Simulation summary

Antimony replacing aluminum (Sb(Al)) in rhodium aluminide (#221) (chemical-potential range limited by precipitation of the pure elements or by vacancies forming spontaneously, without other compounds as competing phases) was studied in r²SCAN (remark: not checked against measurements), where its heat of solution of bulk antimony at the Rh-rich limit equals 1.30 eV and its heat of solution of bulk antimony at the Al-rich limit equals 3.08 eV.
Within r²SCAN, an interstitial rhenium atom (Re(i)) in divanadium nitride (#162) (remark: not checked against measurements) is found to have an E_sol(Re) vs. bulk Re of 6.09 eV.
Within r²SCAN, interstitial B in Ta (P42/mnm) (most stable site, B next to 7 Ta, B taken from B2H6 with release of H2) (remark: this method missed its lab check on heats of solution) is found to have a solution energy without ZPE correction of -0.30 eV and a heat of solution with zero-point correction of -0.64 eV.
An interstitial beryllium atom (Be(i)) in titanium(IV) carbide (#225) was studied in RPBE on r2SCAN geometries (remark: not checked against measurements), where its E_sol(Be) vs. bulk Be equals 2.26 eV.
Re on Co's site in CoSi2 (Fm-3m) (rich limits set by the pure elements or spontaneous vacancies, ignoring other compounds) was studied in RPBE on r2SCAN geometries (remark: not checked against measurements), where its heat of solution of bulk rhenium at the Co-rich limit equals 2.25 eV and its heat of solution of bulk rhenium at the Si-rich limit equals 1.01 eV.
Within r²SCAN, Pd on Nb's site in NbAl3 (I4/mmm) (remark: not checked against measurements) is found to have a dissolution energy of Pd with elemental bulk Pd and Nb as reference states of 0.80 eV.
Within r2SCAN+rVV10 on rescaled r2SCAN geometries, an interstitial sulfur atom (S(i)) in molybdenum mononitride (#62) (minimum-energy configuration, S uptake from S2 gas) (remark: not checked against measurements; the defect's cell may have distorted, which slightly raises its energy; the small cell strains the interstitial, raising its energy) is found to have a solution energy without ZPE correction of 3.37 eV and an E_sol incl. r2SCAN ZPE of 3.42 eV.
An interstitial iron atom (Fe(i)) in molybdenum monocarbide (#187) was studied in optB86b-vdW on r2SCAN geometries (remark: not checked against measurements), where its E_sol(Fe) vs. bulk Fe equals 5.42 eV.
Within HSE06 on r2SCAN geometries, interstitial Ag in amorphous Zn2SiO4 (charge q = +1, E_F − E_VBM = E_g/2, mean of the per-cell minimum-energy sites) (remark: not checked against measurements; a learned potential made the glass; the glass settled further in some cells) is found to have a formation energy with μ_Ag set to the energy of an isolated Ag atom of -2.16 eV.
An interstitial tantalum atom (Ta(i)) in iridium monosilicide (#62) was studied in r²SCAN (remark: not checked against measurements; it pushes an atom of Ir off its site), where its E_sol(Ta) vs. bulk Ta equals 2.08 eV.
Within optB86b-vdW on r2SCAN geometries, an interstitial gold atom (Au(i)) in vanadium aluminium carbide (#194) (remark: not checked against measurements) is found to have an E_sol(Au) vs. bulk Au of 2.89 eV.
Within RPBE on r2SCAN geometries, Ti on Hf's site in HfC (Fm-3m) (remark: not checked against measurements) is found to have a dissolution energy of Ti with elemental bulk Ti and Hf as reference states of 0.56 eV.
Bismuth replacing hafnium (Bi(Hf)) in hafnium(III) nitride (#225) (chemical-potential range limited by precipitation of the pure elements or by vacancies forming spontaneously, without other compounds as competing phases) was studied in optB86b-vdW on r2SCAN geometries (remark: not checked against measurements), where its heat of solution of bulk bismuth at the Hf-rich limit equals 7.32 eV and its heat of solution of bulk bismuth at the N-rich limit equals 5.66 eV.
Interstitial Be in ZrB2 (P6/mmm) was studied in PBEsol on r2SCAN geometries (remark: not checked against measurements; may not be converged with the cell's size; it pushes an atom of B off its site), where its E_sol(Be) vs. bulk Be equals 5.84 eV.
Within optB86b-vdW on r2SCAN geometries, zinc replacing silicon (Zn(Si)) in niobium disilicide (#180) (chemical-potential range limited by precipitation of the pure elements or by vacancies forming spontaneously, without other compounds as competing phases) (remark: not checked against measurements) is found to have a heat of solution of bulk zinc at the Nb-rich limit of 0.04 eV and a heat of solution of bulk zinc at the Si-rich limit of 0.83 eV.
An interstitial niobium atom (Nb(i)) in zirconium disilicide (#63) was studied in RPBE on r2SCAN geometries (remark: not checked against measurements), where its E_sol(Nb) vs. bulk Nb equals 2.41 eV.
interstitial Co in amorphous Zr2Al2O7 (charge q = +2, E_F − E_VBM = E_g/2, mean of the per-cell minimum-energy sites) was studied in r2SCAN+rVV10 on r2SCAN geometries (remark: not checked against measurements; a learned potential made the glass), where its E_sol vs. bulk Co equals 0.60 eV and its formation energy with μ_Co set to the energy of an isolated Co atom equals -4.30 eV.
Within optB86b-vdW on r2SCAN geometries, interstitial Os in Ta2N (P-31m) (remark: not checked against measurements) is found to have an E_sol(Os) vs. bulk Os of 6.12 eV.
Pd on Zr's site in Zr (P63/mmc) was studied in r²SCAN (remark: not checked against measurements), where its E_sol(Pd) vs. bulk Pd equals -0.51 eV.
One B atom captured by the V monovacancy in vanadium(IV) carbide (#225) (4 C around B, host C atoms off their lattice positions, vacancy creation counted, references α-rhombohedral B and pure V) was studied in r2SCAN+rVV10 on rescaled r2SCAN geometries (remark: not checked against measurements; run without spin, though r2SCAN would give the crystal moments), where its solution energy without ZPE correction equals 3.79 eV.
interstitial Ti in amorphous Ni50Ta50 (starting positions at the largest voids, after relaxation, mean over sites) was studied in PBEsol on r2SCAN geometries (remark: not checked against measurements; a learned potential made the glass), where its E_sol vs. bulk Ti equals 0.18 eV and its transition-state solution energy for the easiest hop, relative to bulk titanium equals 1.71 eV.
Within PBEsol on r2SCAN geometries, interstitial W in amorphous HfO2 (charge q = +1, E_F − E_VBM = E_g/2, mean of the per-cell minimum-energy sites) (remark: not checked against measurements; a learned potential made the glass; charge or spin leaves the guest in some cells; an electronic state is unsure; the glass settled further in some cells) is found to have an E_sol vs. bulk W of 3.51 eV and a formation energy with μ_W set to the energy of an isolated W atom of -5.63 eV.
Iron replacing titanium (Fe(Ti)) in TiAlN2 (#141) (alloy with an ordered atomic arrangement) was studied in RPBE on r2SCAN geometries (remark: not checked against measurements), where its dissolution energy of Fe with elemental bulk Fe and Ti as reference states equals 3.24 eV.
Manganese replacing nitrogen (Mn(N)) in Ta4N5 (#87) (lowest-energy inequivalent site) was studied in optB86b-vdW on r2SCAN geometries (remark: not checked against measurements), where its heat of solution of manganese (references: bulk Mn, N2) equals 3.19 eV.
Chlorine trapped by the carbon vacancy in Ti2CN (#141) (Cl coordinated by 6 Ti, 5 N and 7 C, one N atom moved onto a site of C, vacancy formation energy included, Cl supplied by HCl releasing H2, removed C referenced to elemental C) was studied in RPBE on rescaled r2SCAN geometries (remark: not checked against measurements), where its solution energy without ZPE correction equals 2.87 eV and its E_sol incl. r2SCAN ZPE equals 2.89 eV.
Within r²SCAN, indium replacing molybdenum (In(Mo)) in molybdenum monophosphide (#187) (remark: not checked against measurements) is found to have a dissolution energy of In with elemental bulk In and Mo as reference states of 4.11 eV.
interstitial Ni in amorphous Al2SiO5 (charge q = +1, E_F − E_VBM = E_g/2, mean of the per-cell minimum-energy sites) was studied in r2SCAN+rVV10 on r2SCAN geometries (remark: not checked against measurements; a learned potential made the glass), where its E_sol vs. bulk Ni equals 1.43 eV and its formation energy with μ_Ni set to the energy of an isolated Ni atom equals -3.42 eV.
Cl trapped at a vacancy of W in WC (P-6m2) (Cl next to 5 W and 5 C, host C displaced off the lattice sites, including the vacancy's formation, Cl taken from HCl with release of H2, removed W referred to the pure element) was studied in PBEsol on rescaled r2SCAN geometries (remark: not checked against measurements), where its solution energy without ZPE correction equals 9.17 eV and its E_sol incl. r2SCAN ZPE equals 9.19 eV.
Within rev-vdW-DF2 on r2SCAN+rVV10 geometries, one H2O molecule in GeSe (amorphous) (most stable location in one simulation box, center-to-nearest-atom distance in undisturbed glass: 3.1 Å, shortest contact: O···Ge 3.01 Å) (remark: not checked against measurements; a learned potential made the glass) is found to have an E(host + dissolved gas) − E(host) − E(free gas) of -0.60 eV.
Within r2SCAN+rVV10 on rescaled r2SCAN geometries, fluorine trapped by the titanium vacancy in Ti2AlN (#194) (F coordinated by 1 Al and 2 Ti, vacancy formation energy included, F referenced to F2 gas and removed Ti to elemental Ti) (remark: not checked against measurements) is found to have a solution energy without ZPE correction of 0.03 eV and an E_sol incl. r2SCAN ZPE of 0.07 eV.
Bi on Au's site in AuAl2 (Fm-3m) (rich limits set by the pure elements or spontaneous vacancies, ignoring other compounds) was studied in PBEsol on r2SCAN geometries (remark: not checked against measurements), where its heat of solution of bulk bismuth at the Au-rich limit equals 2.75 eV and its heat of solution of bulk bismuth at the Al-rich limit equals 1.39 eV.
Within r2SCAN on r2SCAN+rVV10 geometries, one H2 molecule in In2O3 (amorphous) (most stable location in one simulation box, center-to-nearest-atom distance in undisturbed glass: 2.06 Å, shortest contact: H···O 1.80 Å) (remark: not checked against measurements; a learned potential made the glass; for the intact gas, which may also react with the glass) is found to have an E(host + dissolved gas) − E(host) − E(free gas) of 0.11 eV.